Computed values

| crystal | case | functional | remark | formation energy of the added O (relative to O2 at 0 K, uncorrected) [eV] | number of electrons that the defect gives the bottom electrode's own atoms (Bader) | number of electrons that the defect gives the top electrode's own atoms (Bader) | Bader charge of the added O [e] |
|---|---|---|---|---|---|---|---|
| a shorted capacitor of polar (Pca21) Hf0.5Zr0.5O2 (111) between Ru(0001) electrodes | 6 cation planes thick, ordered alloy, hcp Ru strained to fit the film, abrupt single-domain model, polarization counted from cubic fluorite, polarized from bottom to top, with one added O atom just under cation plane 2 from the bottom (by its place in the cubic fluorite), one per 45 Å², neutral cell | r²SCAN+rVV10 | not checked against measurements; the defect is spread over several sites | -1.88 | -0.69 | -0.08 | -1.28 |